Calculated properties

## germanium at the coincidence interface joining the (111) face of copper to the tantalum-terminated (0001) face of trigonal Ta2N, most favorable segregation site, 1 solute per 0.72 nm², supercell with 13:9 surface cells, rotation angle 13.9°, in-plane strains in Ta2N of -1.2% and -1.2%
r²SCAN results
remark: an idealized interface, with no sites tried inside the Ta2N
smallest Ge-Cu spacing around the Ge solute: 2.40 Å
smallest Ge-Ta spacing around the Ge solute: 2.70 Å
Bader charge of the germanium solute: -0.35 e
Voronoi volume of the Ge solute: 12.8 Å3